DFT results

* amorphous InGaZnO4 with a low mass density of 4.75 g cm⁻³, O atom (neighbours Zn at 1.92 Å (which has 4 O), Zn at 1.94 Å (4 O), In at 2.04 Å (5 O)), defect-free, melt-quenched sample 1, broadened by 1 eV, energy scale aligned to the experimental peak of ZnO: r2SCAN with half a core hole (remark: such values missed their lab check; a learned potential made the glass) E_onset (O K-edge, σ = 0.25 Mb) 531.19 eV, O K-edge XAS centroid (528–548 eV) 538.72 eV, 1st peak energy in O K-XANES (of 3 peaks) 533.7 eV, hν at the 2nd of 3 O K-edge absorption maxima 537.1 eV, energy of the 3rd of 3 peaks in the O K-edge XAS spectrum 544.8 eV